DFT results

According to DFT (PBEsol), the (110) surface of Pb4SSe3 in P4/mmm (12.1 Å film) (remark: doubtful: the k-points may have missed a band edge, or a crossing of bands) has a computed band-gap energy of 1.01 eV.